Computed values

PET-OMat-S (machine-learned potential) gives TiWRuCu (P4mm) (remark: without LO-TO splitting) a highest zone-center phonon of 277 cm⁻¹.